| compound | space group | functional | result | experimental value |
|---|---|---|---|---|
| Hf3SbS8 | R-3m | r2SCAN+rVV10 | Hf–S nearest-neighbor distance 2.55 Å; Sb–S nearest-neighbor distance 2.59 Å | - |
| La<sub>2</sub>Ag<sub>2</sub>Zn<sub>15</sub> | R-3m, No. 166 | r2SCAN | L* 85; CIELAB a* -1; colour coordinate b* 0.00; chroma C* 1 | - |
| orthorhombic Mn<sub>2</sub>B | - | r2SCAN | shear modulus 181 GPa; Young's modulus 427 GPa; Poisson coefficient 0.18; theoretical density 7.29 g/cm^3; bulk modulus B 221 GPa; universal elastic anisotropy index 0.02 | density 7.19 g/cm³ (orthorhombic, FeCrB type, single crystal, X-ray diffraction) |
| Pd6Au2Zn | C2/m | r2SCAN | single-crystal elastic constant C44 71.4 GPa; single-crystal elastic constant C55 41.2 GPa; single-crystal elastic constant C66 68.8 GPa; single-crystal elastic constant C15 20.5 GPa; single-crystal elastic constant C25 1.3 GPa; single-crystal elastic constant C35 -23.6 GPa | - |